Simulation summary

formula & case & functional & remark & electronic energy change of the reaction, ΔE [eV] & ΔG_rxn (200 °C, each gas at 1 bar) [eV] & ΔG_rxn (300 °C, each gas at 1 bar) [eV] & ΔG_rxn (400 °C, each gas at 1 bar) [eV] \\
\hline
reaction RhH(CO)4(g) + 9/4 O2(g) → Rh(s) + 4 CO2(g) + 1/2 H2O(g) & - & r²SCAN+rVV10//rev-vdW-DF2 & this method missed its lab check, putting depositions too far uphill & -11.71 & -11.84 & -11.90 & -11.96 \\
reaction Pt(CH3)3Cp(g) + 1/3 Si3H8(g) → PtSi(s) + CpH(g) + 3/2 C2H4(g) + 7/3 H2(g) & - & RPBE//rev-vdW-DF2 & this method missed its lab check, putting depositions too far uphill & -1.30 & -3.59 & -4.00 & -4.41 \\
reaction Ru(EtCp)2(g) + 5 CH3CH2OH(g) → Ru(s) + 5 CH3CHO(g) + 7 C2H4(g) & - & r²SCAN+rVV10//rev-vdW-DF2 & this method missed its lab check, putting depositions too far uphill & 7.61 & 1.74 & 0.70 & -0.34 \\
deposition of TiSi2(s) from TiBr4(g) and 4 SiH3N(CH3)2(g), releasing 4 CH3NCH2(g), 2 SiBr2(g) and 8 H2(g) & - & optB88-vdW//rev-vdW-DF2 & this method missed its lab check, putting depositions too far uphill & 8.81 & 2.34 & 1.20 & 0.05 \\
formation of solid iridium from Ir(CH2CHCH2)3(g) and 9 O2(g) with release of 9 CO2(g) and 15/2 H2(g) & - & rev-vdW-DF2 & this method missed its lab check, putting depositions too far uphill & -36.57 & -41.08 & -41.80 & -42.55 \\
reaction Mo(N(CH3)2)4(g) + 4 SiH3Cl(g) → MoSi2(s) + 4 CH3NCH2(g) + 2 SiCl2(g) + 8 H2(g) & - & optB88-vdW//rev-vdW-DF2 & this method missed its lab check, putting depositions too far uphill & 4.63 & -1.94 & -3.11 & -4.29 \\
the reaction Ni(acac)2(g) + 2 SiH4(g) → NiSi2(s) + 3 C2H2(g) + 4 CO(g) + 8 H2(g) & acac: acetylacetonate & optB88-vdW//rev-vdW-DF2 & this method missed its lab check, putting depositions too far uphill & 11.92 & 2.41 & 0.74 & -0.94 \\
reaction 13 AlH(CH3)2(g) + TiF4(g) → Al3Ti(s) + 6 Al(CH3)3(g) + 4 Al(CH3)2F(g) + 13/2 H2(g) & - & rev-vdW-DF2 & this method missed its lab check, putting depositions too far uphill & -7.51 & -7.48 & -7.54 & -7.60 \\
reaction 5/6 [Al(N(CH3)2)3]2(g) + 1/2 [CoCl2]2(g) → CoAl(s) + 2/3 AlCl3(g) + 5 CH3NCH2(g) + 5/2 H2(g) & - & RPBE//rev-vdW-DF2 & this method missed its lab check, putting depositions too far uphill & 3.10 & -2.75 & -3.78 & -4.80 \\
reaction MoCl5(g) + 5/2 SiH4(g) → Mo(s) + 5/2 SiCl2(g) + 5 H2(g) & - & r²SCAN+rVV10//rev-vdW-DF2 & this method missed its lab check, putting depositions too far uphill & 0.99 & -1.71 & -2.22 & -2.74 \\
reaction 7/3 Al(CH3CH(CH2)CH3)3(g) + 1/3 [CuI]3(g) → CuAl2(s) + 1/3 AlI3(g) + 7 CH3C(CH2)CH3(g) + 7/2 H2(g) & - & r²SCAN+rVV10//rev-vdW-DF2 & this method missed its lab check, putting depositions too far uphill & 4.05 & -2.63 & -3.81 & -4.99 \\
the reaction Co(iPr-dad)2(g) + SiH4(g) → CoSi(s) + 2 CH3CH(CH3)NCCHNC(CH3)CH3(g) + 4 H2(g) & iPr-dad: 1,4-diisopropyl-1,4-diazabutadiene & optB88-vdW//rev-vdW-DF2 & this method missed its lab check, putting depositions too far uphill & 2.66 & -0.82 & -1.42 & -2.03 \\